Simulation summary

At the RPBE//rev-vdW-DF2 level, the reaction Mo(N(CH3)2)4* → Mo(CH3NCH2)(N(CH3)2)3* + H* on Mo(110) precovered with 9.1 NH per nm² (cell cross-section 1.75 nm^2) (remark: the layer rearranges into a higher form than its reference, and a lower one may exist; the reactant is unbound in this method, so this means little) shows an activation barrier from the adsorbed reactant of 0.72 eV.
At the r2SCAN-D4//PBE0-D3(BJ) level, the gas-phase reaction SiF3Br → SiF3 + Br shows a bond dissociation enthalpy at 298 K of 404.7 kJ/mol.